a free-standing (001) film of 8 cation layers cut from polar orthorhombic (Pca21) HfO2, polar axis c, in-plane lattice relaxed, with areas as cut, bare, faces named by its polarization as cut by r2SCAN+rVV10 (remark: not checked against measurements; the film left that phase as it relaxed, and what it became depends on the search) → mean bond distance from O to its 2 nearest-neighbor cations at the surface the polarization points away from 2.00 Å, average Bader charge of 2-fold cation-coordinated oxygen at the negatively polarized surface -1.26 e, mean bond distance from O to its 3 nearest-neighbor cations at the surface the polarization points away from 2.05 Å, average Bader charge of 3-fold cation-coordinated oxygen at the negatively polarized surface -1.29 e, mean bond distance from O to its 4 nearest-neighbor cations at the surface the polarization points away from 2.22 Å, average Bader charge of 4-fold cation-coordinated oxygen at the negatively polarized surface -1.37 e